First-principles data

- GaSiTe4 [I-4], iodine incorporated on the tellurium sublattice, substituted fraction x = 1/20: optB88-vdW N(E) within ~0.4 eV of EF 0.608 states/eV per atom
- HfTi3Al2 [P-3m1], gallium incorporated on the aluminum sublattice, substituted fraction x = 1/12: optPBE-vdW N(E) within ~0.4 eV of EF 1.024 states/eV per atom